Calculations on monoclinic PbCdBr2I2 (space group C2/m, No. 12) (strained +3.38% in shear between [010] and [001]) with rVV10 yield a minimum optical phonon frequency ω_min at the Γ point (imaginary modes negative) of 29.26 cm^-1.